Calculated properties

| formula | symmetry | case | theory | result |
|---|---|---|---|---|
| B2CS | I-42d | - | r2SCAN | lattice constant a 4.148 Å; lattice constant c 8.201 Å; density 3.092 g/cm³; mean distance to the nearest neighbour 1.726 Å |
| NaBa2TlI6 | R3 | - | r2SCAN+D4 | electron effective mass 0.97 electron masses |
| LaCuAu2 | I4/mmm | - | r2SCAN | formation energy -0.5 eV per atom |
| GaAlP2 | P-4m2 | -2.4% biaxial strain in the (110) plane | r2SCAN | volume 20 Å³ per atom |